First-principles data

Compound; Case; Theory; Remark; Result
Zn substituting for Hf near the a-HfO2/a-InGa3Zn2O8 interface; 0.9 Å into the amorphous HfO2 from interface 2, at a site bonded to 6 O; HSE06; "one site in one model; a metastable level; the glass itself may hold the carrier; includes a wider rearrangement of the stack; involves a charge at which the stack's own anions bond to each other; not converged with the cell's size; this method missed its lab check"; "thermodynamic charge-state transition energy (+1/0) measured from the valence band top of amorphous InGa3Zn2O8 0.29 eV; (+1/0) charge transition level below the CBM of amorphous InGa3Zn2O8 2.57 eV; thermodynamic charge-state transition energy (+1/0) measured from the valence band top of amorphous HfO2 0.22 eV; (+1/0) charge transition level below the CBM of amorphous HfO2 5.33 eV"
N substituting for O near the a-Al2O3/a-InGa3Zn2O8 interface; 1.1 Å into the amorphous InGa3Zn2O8 from interface 1, at a site bonded to 2 Ga + 1 In; TASK; "one site in one model; includes a wider rearrangement of the stack; not converged with the cell's size; the same calculation in HSE06 missed its lab check"; "thermodynamic charge-state transition energy (+3/+2) measured from the valence band top of amorphous InGa3Zn2O8 1.32 eV; thermodynamic charge-state transition energy (+2/-1) measured from the valence band top of amorphous InGa3Zn2O8 1.05 eV"